First-principles data

| compound | symmetry | functional | result |
|---|---|---|---|
| LiBa2GeH | P21/m | r2SCAN+rVV10 | hydrogen 1s occupation number per atom 1.6; DOS-weighted average of E − E_VBM over occupied H 1s states -3.91 eV |
| Ca11Pd4Ag9 | Cmmm | r²SCAN | palladium 4d occupation number per atom 9.7; occupied Pd 4d band centre relative to EF -2.92 eV; silver 4d occupation number per atom 9.9; occupied Ag 4d band centre relative to EF -4.92 eV |
| C₁₄H₁₁N₃O₂S | P-1 | r2SCAN+rVV10 | carbon 2p occupation number per atom 2.7; DOS-weighted average of E − E_VBM over occupied C 2p states -5.20 eV; hydrogen 1s occupation number per atom 0.7; DOS-weighted average of E − E_VBM over occupied H 1s states -5.95 eV; oxygen 2p occupation number per atom 4.1; DOS-weighted average of E − E_VBM over occupied O 2p states -5.28 eV |
| Co1 Cs2 F12 Pd3 | P-1 | r2SCAN+U | fluorine 2p occupation number per atom 5.6; DOS-weighted average of E − E_VBM over occupied F 2p states -4.33 eV |
| NaAlH4 | I41/a | r²SCAN | aluminum 3p occupation number per atom 1.8; DOS-weighted average of E − E_VBM over occupied Al 3p states -1.53 eV; hydrogen 1s occupation number per atom 1.3; DOS-weighted average of E − E_VBM over occupied H 1s states -1.63 eV |
| (H₃O)Cl·H₂O | P2₁/c | r2SCAN+rVV10 | oxygen 2p occupation number per atom 5.0; DOS-weighted average of E − E_VBM over occupied O 2p states -4.82 eV; hydrogen 1s occupation number per atom 0.4; DOS-weighted average of E − E_VBM over occupied H 1s states -7.43 eV; chlorine 3p occupation number per atom 5.6; DOS-weighted average of E − E_VBM over occupied Cl 3p states -0.64 eV |
| Au2 Ca1 Mg9 | I4₁/amd | r²SCAN | gold 5d occupation number per atom 9.8; occupied Au 5d band centre relative to EF -5.03 eV |
| Am1 Ba2 Bi1 O6 | C2/m | r²SCAN | barium 5p occupation number per atom 5.9; DOS-weighted average of E − E_VBM over occupied Ba 5p states -11.83 eV; bismuth 6s occupation number per atom 1.7; DOS-weighted average of E − E_VBM over occupied Bi 6s states -8.51 eV; bismuth 6p occupation number per atom 1.3; DOS-weighted average of E − E_VBM over occupied Bi 6p states -4.39 eV |
| At2 Lu2 Sn1 | R-3m | r2SCAN+rVV10 | lutetium 5d occupation number per atom 1.9; DOS-weighted average of E − E_VBM over occupied Lu 5d states -2.81 eV; lutetium 4f occupation number per atom 14; DOS-weighted average of E − E_VBM over occupied Lu 4f states -5.67 eV; tin 5s occupation number per atom 1.3; DOS-weighted average of E − E_VBM over occupied Sn 5s states -7.33 eV |
| I1 Mo1 Se1 | F-43m | r²SCAN | molybdenum 4d occupation number per atom 5.2; DOS-weighted average of E − E_VBM over occupied Mo 4d states -2.28 eV; selenium 4p occupation number per atom 4.2; DOS-weighted average of E − E_VBM over occupied Se 4p states -3.43 eV; iodine 5p occupation number per atom 5.2; DOS-weighted average of E − E_VBM over occupied I 5p states -3.12 eV |
| C1 P2 V6 | C2/m | r²SCAN | vanadium 3d occupation number per atom 4.0; occupied V 3d band centre relative to EF -2.32 eV; carbon 2p occupation number per atom 3.3; occupied C 2p band centre relative to EF -4.57 eV; phosphorus 3p occupation number per atom 3.7; occupied P 3p band centre relative to EF -5.14 eV |
| Ca1 H2 Sn1 Sr2 | Cmcm | r2SCAN+rVV10 | tin 5s occupation number per atom 1.7; DOS-weighted average of E − E_VBM over occupied Sn 5s states -6.12 eV; tin 5p occupation number per atom 4.4; DOS-weighted average of E − E_VBM over occupied Sn 5p states -0.64 eV; hydrogen 1s occupation number per atom 1.6; DOS-weighted average of E − E_VBM over occupied H 1s states -3.76 eV |
| half-Heusler TmNiSb | - | r²SCAN | antimony 5p occupation number per atom 3.7; DOS-weighted average of E − E_VBM over occupied Sb 5p states -3.47 eV |
| As1 Na1 S4 Yb1 | Ama2 | r²SCAN | ytterbium 5d occupation number per atom 1.5; ytterbium 4f occupation number per atom 13.8; DOS-weighted average of E − E_VBM over occupied Yb 4f states -0.08 eV; arsenic 4s occupation number per atom 1.4; DOS-weighted average of E − E_VBM over occupied As 4s states -13.81 eV; arsenic 4p occupation number per atom 2.7 |
| As3 Cu1 Pd4 Sr2 | P-4m2 | r²SCAN | palladium 4d occupation number per atom 9.4; occupied Pd 4d band centre relative to EF -3.32 eV; copper 3d occupation number per atom 9.8; occupied Cu 3d band centre relative to EF -2.40 eV; arsenic 4s occupation number per atom 1.7; occupied As 4s band centre relative to EF -11.50 eV |
| Ag1 As2 In3 S2 | P-4m2 | r2SCAN+rVV10 | silver 4d occupation number per atom 9.8; DOS-weighted average of E − E_VBM over occupied Ag 4d states -3.06 eV; indium 5s occupation number per atom 1.0; DOS-weighted average of E − E_VBM over occupied In 5s states -6.21 eV; indium 5p occupation number per atom 1.6; arsenic 4s occupation number per atom 1.5 |
| Cu1 Ga2 Pd1 Y1 | I-4m2 | r²SCAN | yttrium 4d occupation number per atom 1.9; occupied Y 4d band centre relative to EF -2.28 eV; palladium 4d occupation number per atom 9.3; occupied Pd 4d band centre relative to EF -3.50 eV; copper 3d occupation number per atom 9.7; occupied Cu 3d band centre relative to EF -3.17 eV |
| La10 Sb3 Sn3 | P-62m | r²SCAN | lanthanum 5d occupation number per atom 2.1; occupied La 5d band centre relative to EF -1.62 eV; lanthanum 4f occupation number per atom 0.1; occupied La 4f band centre relative to EF -1.36 eV; tin 5s occupation number per atom 1.4; occupied Sn 5s band centre relative to EF -6.99 eV |
| C3 Mn1 Y3 | Cmcm | r²SCAN | yttrium 4d occupation number per atom 1.9; manganese 3d occupation number per atom 5.7; occupied Mn 3d band centre relative to EF -2.83 eV; carbon 2p occupation number per atom 3.3; occupied C 2p band centre relative to EF -2.76 eV |
| Mg1 S1 | P6₃/m | r2SCAN+rVV10 | sulfur 3p occupation number per atom 5.5; DOS-weighted average of E − E_VBM over occupied S 3p states -1.17 eV |
| Y2SiI2 | P-3m1 | r2SCAN+rVV10 | yttrium 4d occupation number per atom 1.9; DOS-weighted average of E − E_VBM over occupied Y 4d states -2.38 eV; silicon 3p occupation number per atom 3.4; DOS-weighted average of E − E_VBM over occupied Si 3p states -1.14 eV; iodine 5p occupation number per atom 5.3; DOS-weighted average of E − E_VBM over occupied I 5p states -3.46 eV |
| Sc3RuRh2Al3 | P-62m | r²SCAN | aluminum 3p occupation number per atom 2.2; occupied Al 3p band centre relative to EF -2.91 eV |
| ZnIrSbO6 | P42nm | r²SCAN | zinc 3d occupation number per atom 9.9; DOS-weighted average of E − E_VBM over occupied Zn 3d states -4.50 eV; iridium 5d occupation number per atom 6.3; DOS-weighted average of E − E_VBM over occupied Ir 5d states -4.00 eV; antimony 5s occupation number per atom 0.7; DOS-weighted average of E − E_VBM over occupied Sb 5s states -8.82 eV |
| As1 Rh1 Y1 | Pnma | r²SCAN | arsenic 4p occupation number per atom 3.7; occupied As 4p band centre relative to EF -4.04 eV |